[HSE06] Co2PtNi8 (C2/m), (001) surface, 10.7 Å film (remark: doubtful: it includes the strain energy of another functional's geometry): γ_surf = 1.52 J m-2
[r2SCAN+D3(BJ)] BH3Na (P-1), (010) surface plane, 12.7 Å thin film: γ_surf = 0.37 J m-2
[r2SCAN] As2SbSe6 (C2/c), (110) surface plane, 15.8 Å thin film (remark: doubtful: it includes the strain energy of another functional's geometry): γ_surf = 0.07 J m-2
[PET-OMat-S (machine-learned potential)] SrPdP (P213), (001) surface, 12.7 Å film: γ_surf = 0.82 J m-2
[HSE06] CN2Ti2V (I4/mmm), (110) surface plane, 8.3 Å thin film (remark: doubtful: it includes the strain energy of another functional's geometry): γ_surf = 1.45 J m-2
[LDA] SbSr2 (I4/mmm), (100) surface plane, 4.9 Å thin film (remark: doubtful: it includes the strain energy of another functional's geometry): γ_surf = 0.47 J m-2
[PBEsol] ordered Cd0.8Hg0.2S0.4Se0.6 (R3m), (11-20) surface plane, 4.2 Å thin film: γ_surf = 0.27 J m-2
[PBEsol] AgMg6Pt2 (P-3m1), (10-10) surface plane, 15.9 Å thin film: γ_surf = 1.05 J m-2
[mBEEF] Zr2NiCu (P21/m), (010) surface, 8.3 Å film (remark: doubtful: it includes the strain energy of another functional's geometry): γ_surf = 1.83 J m-2
[LDA] CoNiCu (P4/nmm), (100) surface, 6.2 Å film (remark: doubtful: it includes the strain energy of another functional's geometry): γ_surf = 3.15 J m-2
[WC] SiN2 (Pa-3), (001) surface, 8.9 Å film: γ_surf = 2.48 J m-2
[HSE12] Au2Cu3InSn6 (P-3m1), (10-10) surface plane, 3.7 Å thin film (remark: doubtful: it includes the strain energy of another functional's geometry): γ_surf = 0.52 J m-2
[SevenNet-0 (machine-learned potential)] Mg3Pd4Al2 (P-3m1), (10-11) surface, 10.3 Å film: γ_surf = 1.32 J m-2
[Stillinger-Weber (force field)] CdZn2S3 (P31m), (10-10) surface, 17.5 Å film: γ_surf = 1.05 J m-2
[HSEsol] NiRh (I41/amd), (100) surface plane, 9.0 Å thin film (remark: doubtful: it includes the strain energy of another functional's geometry): γ_surf = 2.83 J m-2
[PET-OMat-S (machine-learned potential)] Au2GaMg (P63/mmc), (10-10) surface plane, 11.4 Å thin film: γ_surf = 1.06 J m-2
[HSE06] HfN3NbTi (P3m1), (11-20) surface plane, 9.3 Å thin film (remark: doubtful: it includes the strain energy of another functional's geometry): γ_surf = 2.46 J m-2
[PBEsol] F6Hg2Nb (P-31m), (10-10) surface plane, 17.3 Å thin film: γ_surf = 0.16 J m-2
[PET-OMAD-S (machine-learned potential)] GaSnTi4 (P-6m2), (11-20) surface plane, 6.9 Å thin film: γ_surf = 1.66 J m-2
[r2SCAN+rVV10] Cu4GaPd7 (P-3m1), (10-10) surface plane, 3.7 Å thin film: γ_surf = 2.00 J m-2
[PBEsol] Ta2NbAsP2 (Amm2), (010) surface, 14.9 Å film: γ_surf = 2.86 J m-2
[PBEsol] Ta6VFe (I4/mmm), (100) surface, 6.7 Å film: γ_surf = 2.74 J m-2
[HSE06] ordered Cd0.25Hg0.5Zn0.25S (I-42m), (100) surface plane, 14.3 Å thin film: γ_surf = 0.65 J m-2
[HSE06] CsRbCd2P2 (P-3m1), (11-20) surface, 6.6 Å film: γ_surf = 0.42 J m-2